First-principles data

Q: What does GW (G₀W₀@PBEsol) give for zirconium(IV) silicate (ZrSiO4) (P-4m2)?
A: The calculated E_gap is 3.62 eV.
Measurements on ZrSiO4 (phase not stated) find a band gap of 6.5 eV (approximate).

Task: estimate the PET-OMAD-S (machine-learned potential) result for WTiN2 (P-6m2) (at 4 GPa).
Answer: lowest ω_opt(Γ) (< 0 if imaginary) 198.1 cm⁻¹